[PET-OMat-S (machine-learned potential)] LaInCaTe3 (Cmcm, No. 63): lowest optical phonon at the zone centre (negative if imaginary) = -39.67 cm⁻¹
[SG4] Hg3MgSTe3 (R3m, No. 160): lowest optical phonon at the zone centre (negative if imaginary) = 14.59 cm⁻¹
[MACE-MPA-0 (machine-learned potential)] IrCoGa2 (P4/mmm): lowest optical phonon at the zone centre (negative if imaginary) = 103.5 cm⁻¹
[PBEsol] AlGa (R-3m, No. 166), -1.5% biaxial strain parallel to (0001) (remark: doubtful: the k-mesh, or the interpolation on it, may be too coarse): lowest optical phonon at the zone centre (negative if imaginary) = 84.22 cm⁻¹
[SevenNet-l3i5 (machine-learned potential)] Mn6NO (R-3, No. 148) (remark: not the ground state): lowest optical phonon at the zone centre (negative if imaginary) = 132.0 cm⁻¹
[MACE-MPA-0+D3(BJ) (machine-learned potential)] Mg2Hg2STe3 (P3m1, No. 156): lowest optical phonon at the zone centre (negative if imaginary) = 21.43 cm⁻¹
[MACE-MPA-0 (machine-learned potential)] Nb7C2N5 (Immm, No. 71), ordering with Immm symmetry, 48% of pairs unlike: lowest optical phonon at the zone centre (negative if imaginary) = -47.51 cm⁻¹
[PET-OMat-S (machine-learned potential)] Ga3Al4BN8 (P3m1, No. 156): lowest optical phonon at the zone centre (negative if imaginary) = 65.12 cm⁻¹
[PET-OMat-S (machine-learned potential)] MnGe7SeTe7 (Cm, No. 8): lowest optical phonon at the zone centre (negative if imaginary) = 38.19 cm⁻¹
[PET-OMat-S (machine-learned potential)] NbPd2Al (P4/mmm, No. 123): lowest optical phonon at the zone centre (negative if imaginary) = 104.8 cm⁻¹
[LDA] NpAl3 (Pm-3m, No. 221), uniaxial [110] strain of +4.5% (remark: not the ground state): lowest optical phonon at the zone centre (negative if imaginary) = 166.3 cm⁻¹
[PBEsol] AmO2 (americium(IV) oxide) (Fm-3m, No. 225), +1.5% biaxial strain parallel to (001): lowest optical phonon at the zone centre (negative if imaginary) = 320.9 cm⁻¹
[SOGGA] InFeIr2 (Fm-3m): lowest optical phonon at the zone centre (negative if imaginary) = 130.4 cm⁻¹
[SevenNet-l3i5 (machine-learned potential)] RbCuAlF6 (P312, No. 149): lowest optical phonon at the zone centre (negative if imaginary) = -107.2 cm⁻¹
[HSE06] V5Pb (Cmmm): lowest optical phonon at the zone centre (negative if imaginary) = 125.2 cm⁻¹
[PBEsol] Al5PtPd2 (I4/mmm, No. 139): lowest optical phonon at the zone centre (negative if imaginary) = 60.46 cm⁻¹
[PET-OMat-S (machine-learned potential)] FePdNi (Imm2, No. 44): lowest optical phonon at the zone centre (negative if imaginary) = 158.9 cm⁻¹
[rev-vdW-DF2] MgIn2S4 (magnesium thioindate) (R-3m, No. 166): lowest optical phonon at the zone centre (negative if imaginary) = 34.39 cm⁻¹
[WC] H8P2ClF (F-43m): lowest optical phonon at the zone centre (negative if imaginary) = -129.3 cm⁻¹
[SevenNet-0+D3(BJ) (machine-learned potential)] C4H6I2N2Zn (Cmcm, No. 63), under an applied pressure of 2 GPa: lowest optical phonon at the zone centre (negative if imaginary) = -77.74 cm⁻¹
[PBEsol] Sr2Ni3Sb4 (P-4m2): lowest optical phonon at the zone centre (negative if imaginary) = -42.49 cm⁻¹
[EAM (force field)] ZrPd4Au4 (I4/mmm): lowest optical phonon at the zone centre (negative if imaginary) = 60.93 cm⁻¹
[SevenNet-0 (machine-learned potential)] HgIrF6 (R-3, No. 148): lowest optical phonon at the zone centre (negative if imaginary) = 72.81 cm⁻¹
[PET-OMat-S (machine-learned potential)] Ru8Ga (I4/mmm, No. 139): lowest optical phonon at the zone centre (negative if imaginary) = 122.5 cm⁻¹